Computed values

## aminated monoclinic HfO2(001) slab with 3.8 NH2 and 3.8 OH per nm², both in bridge sites, surface Hf atom (bonded to 6 O; 1.7 Å below the adsorbate-free surface's top heavy atom) beside adsorbed atomic O, coverage 0.95 per nm²
HSE06 ΔSCF on r2SCAN+rVV10 geometries results
remark: its lab check passed, but had no case like this; the surface is metastable, as it has a lower form; its calibration, in a metal, may not carry over; at best metastable, as a reacted form is lower; a bond of the surface opens; less sure for a transition metal in a compound
binding energy Eb of the hafnium 4f7/2 level with respect to the vacuum level of the surface without adsorbates (calibrated to one measured line): 20.90 eV

## zincblende InSb, Ir-for-In substitution (IrIn)
DD-RSH-CAM results
remark: this method missed its lab check
most positive thermodynamically stable charge state: 1 e
minimum stable charge state: 0.00 e

## hexagonal GeO2, F–F defect pair (FO–FO), in its lowest form at each charge
r2SCAN meta-GGA results
remark: the pair may not be bound; its two charges lie on unlike sites or axes; not checked against measurements
(2+/0) thermodynamic transition level above the valence band edge: 2.23 eV
dε(+2/0)/dP, referenced to the VBM: 32 meV/GPa
pressure dependence of the (+2/0) level depth below EC, d(EC − ET)/dP: 9 meV/GPa

## HCOO adsorbed on Rh(111) precovered with hexafluoroacetylacetonate at 1.3 per nm², 1.57 nm² cell, hfac: hexafluoroacetylacetonate
optB88-vdW//rev-vdW-DF2 results
remark: the same calculation in rev-vdW-DF2 missed its lab check on clean surfaces
formation energy relative to H2O(g), CH4(g) and H2(g): 0.84 eV